r²SCAN gives an O atom (bonded to 4 Zn; 2.77 Å from the defect) at an O vacancy holding two H (charge 0; as two H on metals; the missing O was bonded to 4 Zn; nearest metals Zn at 1.6 Å, Zn at 1.8 Å, Zn at 2.3 Å, Zn at 2.6 Å and Zn at 3.4 Å) in a-GaZnO (Ga:Zn = 1:2) (remark: such values missed their lab check; a learned potential made the glass) a ¹⁷O quadrupole coupling C_Q (eQV_zz/h) of -2.90 MHz and an asymmetry η_Q of the quadrupole coupling tensor of 0.38.

LAK on r2SCAN geometries predicts that an O atom (bonded to 1 In and 2 Ga; 2.74 Å from the defect) at an O vacancy holding one H (charge -1; as H on metal; the missing O was bonded to 1 In and 3 Zn; nearest metals Zn at 2.0 Å, Zn at 2.2 Å, In at 2.2 Å, Zn at 2.4 Å and Zn at 3.2 Å) in amorphous In-Ga-Zn-O (In:Ga:Zn = 2:1:3) (remark: such values missed their lab check; a learned potential made the glass; it may ionize in a larger cell; metals trap two of the electrons, and in HSE06 such forms are almost never as stable as charge +1) has a ¹⁷O quadrupole coupling C_Q (eQV_zz/h) of 4.56 MHz.

r2SCAN on HSE06 geometries predicts that the F_O-Si_Hf associate in monoclinic hafnium dioxide [#14] (charge 0, spin 1/2, on the O site with 3 Hf at a mean 2.08 Å, about C1 symmetry, nucleus: O with 3 Hf at 2.08 to 2.18 Å, 2.44 Å from the atom with the most spin) has an electric quadrupole interaction constant eQV_zz/h of O-17 of 0.52 MHz and a Voronoi spin population of the atom of 0.059 electrons.

LAK ΔSCF on r2SCAN geometries gives an In atom (neighbours O at 2.14, 2.16, 2.19, 2.24, 2.29 and 2.56 Å; nearest metal Ga at 2.91 Å) in amorphous In-Ga-Zn oxide (In:Ga:Zn = 2:3:1) (defect-free, quenched sample 5) (remark: not checked against measurements; a learned potential made the glass) a ΔBE(In 3d) relative to the In mean in the defect-free film of 0.11 eV.

r²SCAN gives Sc migration by the vacancy mechanism in Ta [Im-3m] (on Ta's site, paired with a vacancy of Ta) (remark: this method missed its lab check on differences between solutes) an E_a for diffusion, equilibrium c_v of 3.42 eV and a diffusion activation energy at constant vacancy concentration of 0.25 eV.

r2SCAN+rVV10 gives the ligand transfer F* + BFCl2 → Cl* + BF2Cl, which hands Cl to a top Zn atom (originally bonded to 4 F and 1 O) on fluorinated (10-10)-oriented wurtzite ZnO, fluorine areal density 11.9×10¹⁴ cm⁻² (in-plane supercell area: 1.34 nm2) (remark: the surface is metastable, as it has a lower form) a r(Cl-Zn) at the TS, bond formed of 2.41 angstrom, a r(B-F) at the TS, bond formed of 1.37 angstrom, a r(B-Cl) at the TS, bond broken of 2.11 angstrom, a r(F-Zn) at the TS, bond broken of 2.43 angstrom and a lower bound on the imaginary-mode wavenumber of the transition state of 66 cm⁻¹.

HSE predicts that Sr_Li in ferroelectric LN [#161] (remark: this method missed its lab check on levels) has a zero-phonon transition energy for hole capture by the q = 0 defect of 4.57 eV, a Franck–Condon relaxation energy on hole trapping by the 0 charge state of 0.50 eV, a mean phonon energy of the q → q + 1 hole-capture transition with q = 0 of 52 meV, a S (Huang–Rhys, lower bound) for h⁺ capture at q = 0 of 9.6, a classical barrier ΔE_b for non-radiative hole capture in the 0 charge state of 8.34 eV and a peak emission energy E_em for hole capture at charge 0 (if radiative) of 4.07 eV.

r2SCAN+rVV10 predicts that initially unpassivated silver (100) surface with oxygen adsorbed to an areal density of 12.0 atoms/nm² (in-plane supercell area: 1.33 nm2) (remark: a rebuilt layer, which a real surface needn't reach; from a provisional projection) has an average ICOHP of the intact Ag–Ag back bonds before surface modification, for a lifted surface Ag that binds 2 added O of -0.69 eV and an avg. ICOHP, intact back bonds to Ag (modified surface, lifted surface Ag bonded to 2 added O) of -0.44 eV.

optB88-vdW//rev-vdW-DF2 gives the reaction OH* → H* + O* on Si-terminated Mo3Si(110) precovered with 17.7 Si per nm² (periodic surface cell of 1.35 square nanometres) (remark: not checked against measurements; the surface itself rearranges; the layer rearranges into a lower form than its reference; the search may have missed a lower arrangement of the layer) a reaction energy for separately adsorbed reactants and products of -0.85 eV.

r²SCAN predicts that interstitial hydrogen in amorphous indium tungsten zinc oxide (In:W:Zn = 3:1:2) (-1 charge state, H–In bond lengths 1.79 Å and 1.99 Å, shortest H···O distance 2.41 Å) (remark: a learned potential made the glass; this method's wavenumbers just missed their lab check) has an ω_max of H (harmonic) of 1615 cm⁻¹ and a Bader charge of the hydrogen atom of -0.39 e.

PBEsol ΔSCF on r2SCAN+rVV10 geometries gives a surface Ta atom (bonded to 3 N, and to 2 Cl of the adsorbate; level with the adsorbate-free surface's top heavy atom) beside reacted MoO2Cl2 (split into ClMo (on Ta), 2 × O (on Ta) and Cl (on Ta)) on bare θ-TaN(0001), ending in Ta (adsorption density 1.12 nm⁻²) (remark: its lab check passed, but had no case like this; the surface is metastable, as it has a lower form; other products may be lower) a Ta 4f7/2 BE shift from the substrate signal of -0.30 eV.

PBEsol ΔSCF on HSE06+D3(BJ) geometries gives a W atom (bonded to 5 S at 2.37 to 2.40 Å; 2.3 Å from the defect's centre; 3.0 Å into the monolayer WS2 from the other interface) at an S vacancy (charge 0; 1.5 Å into the monolayer WS2 from the interface) in a stack of non-crystalline HfO2 on top of a single WS2 monolayer (remark: atoms' shifts narrowly missed their lab check; one small model of the interface) a change in the same atom's W 4f binding energy on introducing the defect of -0.08 eV, a W 4f core-level shift in the initial-state approximation, with respect to the same atom in the absence of the defect of -0.01 eV and a ΔE_B^final(W 4f), screening term only, vs. the same atom without the defect of -0.07 eV.

HSE predicts that the Ti_Zr-Vac_O associate in monoclinic zirconium oxide [#14] (charge -1, spin 1/2, on the O site with 3 Zr at a mean 2.09 Å, about C1 symmetry, nucleus: Ti with 6 O at 2.04 to 2.40 Å, part of the defect and with the most spin) (remark: transition-metal guests' couplings missed their lab check; much of the isotropic part may be the PAW potential's error; the orbital term is left out, and may be large) has an isotropic HFCC of titanium-47 of 24.3 MHz.

rev-vdW-DF2 predicts that the dissociation of adsorbed SiH3SiH2 into adsorbed SiH3 and SiH2 on the Ru/Si-terminated (110) surface of CsCl-structured RuSi bearing 8.2 Si atoms per nm² (periodic surface cell of 0.97 square nanometres) (remark: this method missed its lab check on clean surfaces' barriers; a pose with a barely broken bond is lower; an adsorbed state may be short-lived) has a reverse barrier height, E_b,rev, from products at infinite separation on the surface of 1.11 eV.

harmonic transition-state theory on r2SCAN+rVV10//rev-vdW-DF2 gives the reaction TiF2* → TiF* + F* on Al-terminated γ-TiAl(110) precovered with 17.5 Al per nm² (1.37 nm² cell) (remark: the same calculation in rev-vdW-DF2 missed its lab check on clean surfaces' barriers; the slab's lower magnetic state isn't used) a log10 of the rate constant of the forward reaction in s⁻¹ at 200 °C of 6.2, a log10 of the rate constant of the forward reaction in s⁻¹ at 300 °C of 7.4, a log10 of the rate constant of the forward reaction in s⁻¹ at 400 °C of 8.2 and a 300 °C reverse rate constant per site at unit coverages, log10(k/s⁻¹) of 8.1.

PBEsol ΔSCF on r2SCAN+rVV10 geometries gives a C atom (in a molecule with no bond to the surface; bonded to 3 H and C; one of 6 alike) of intact adsorbed SiH2(NHtBu)2 on hydroxyl-covered (0001) face of alpha-Al2O3 bearing 15.3 bridged OH groups per square nanometre (adsorption density 0.73 nm⁻²) (remark: its lab check passed, but had no case like this) a C 1s binding energy (referenced to the vacuum level of the adsorbate-free surface, calibrated to one measured line) of 289.41 eV.

r²SCAN predicts that an unsupported (101) film with a thickness of 0.66 nm, made of diplatinum silicide [#139] (6 atomic layers, Pt termination top and bottom, bulk-truncated d_12(Pt–Si) = 0.82 Å) has a separation of atomic planes 1 and 2 from the top after relaxation of 0.541 angstrom, a separation of atomic planes 2 and 3 from the top after relaxation of 0.910 angstrom and a separation of atomic planes 3 and 4 from the top after relaxation of 1.567 angstrom.

LAK on r2SCAN geometries gives an In atom (bonded to 6 O; 3.40 Å from the defect) at an O vacancy holding one H (charge +1; as H on metal; the missing O was bonded to 2 In and 1 Ga; nearest metals In at 1.9 Å, Ga at 2.0 Å, In at 2.5 Å, In at 3.4 Å and In at 3.4 Å) in amorphous In-Ga oxide (In:Ga = 2:1) (remark: such values missed their lab check, which had only other elements; a learned potential made the glass) a ¹¹⁵In NMR quadrupolar coupling parameter C_Q of 122 MHz.

ωB97M-V/SMD//B3LYP-D4 gives H3O⁺-assisted cleavage of the Y–O bond by HF in water for the Y(OH)2(H2O)-OY(OH)2(H2O) cluster model of Y2O3 (3 more waters included explicitly, 1 mol dm⁻³ etchant with its components already associated, metal first takes up the new ligand) (remark: this method missed its lab check; includes the metal's uptake of water; the metal may hold too few waters; forms with a further bridge, which can be much lower, were left out) an electronic energy of the intermediate (bond intact, new non-water ligand on the metal) relative to separated reactants of -312.1 kJ/mol and an electronic energy of the yttrium–oxygen bond cleavage transition state (TS2) referenced to the infinitely separated reactants of -268.6 kJ/mol.

r²SCAN gives BP:Be (F-43m, [Be] = 2.7×10²¹ cm⁻³, 6.25% of the B sublattice) (periodic neutral impurities, r2SCAN lattice of the undoped host, spin-orbit coupling neglected) (remark: not checked against measurements) a calculated undoped host band gap of 1.411 eV.

rev-vdW-DF2 gives SiH2Cl adsorbed on Si-terminated IrSi(011) (axes b < a < c) precovered with 2.5 CH2CHCH2 per nm² (periodic surface cell of 1.57 square nanometres) a smallest bond length between Si of the adsorbate and Ir of the surface of 2.31 angstrom, a smallest bond length between H of the adsorbate and Ir of the surface of 1.70 angstrom, a maximum Si–H bond distance in the adsorbate of 1.80 angstrom and a Si–Cl bond distance in the adsorbate of 2.10 angstrom.

LC-ωPBE-D3(BJ)/SMD//B3LYP-D4 predicts that HF attack on a Sc(OH)2(H2O)-OSc(OH)2(H2O) cluster representing Sc2O3 with Sc–O bond rupture in aqueous medium (1 M etchant, 3 more waters treated explicitly, bond from the metal to the incoming group forms first) (remark: this method missed its lab check; the metal has fewer neighbors than in many solids, so may react far more easily than its film; the metal may hold too few waters; ωB97M-V's barriers on metals are below measured ones; forms with a further bridge, which can be much lower, were left out) has an overall free-energy barrier ΔG‡ (25 °C, largest climb from the reactants or any earlier minimum) of 38.7 kJ/mol and a decadic logarithm of the Eyring–Polanyi rate per bond in s⁻¹ at 25 °C with etchant at 1 mol dm⁻³ of 6.0.

binary-encounter-Bethe (BEB) theory on G0W0 levels//ωB97X-D3(BJ) gives gaseous IrCp(CO) (name: carbonyl(cyclopentadienyl)iridium) (remark: not checked against measurements; a ground state's spin is unsure) a σ_max (total electron-impact ionization) of 22.3 Å² and an E(σ_max) for electron-impact ionization of 73 eV.

harmonic transition-state theory on RPBE//rev-vdW-DF2 predicts that Co(CO)3(NO)* → Co(CO)2(NO)* + CO* on the Al/Co-terminated CoAl(110) surface with 14.3 preadsorbed Al atoms/nm² (periodic surface cell of 0.91 square nanometres) (remark: the surface itself rearranges; the layer rearranges into a lower form than its reference; an adsorbed state may be short-lived; only an estimate, as no saddle converged; may be too fast, as any rise to the separated fragments isn't counted) has a log10 of the rate constant of the forward reaction in s⁻¹ at 200 °C of 9.0, a log10 of the rate constant of the forward reaction in s⁻¹ at 300 °C of 9.7 and a log10 of the rate constant of the forward reaction in s⁻¹ at 400 °C of 10.2.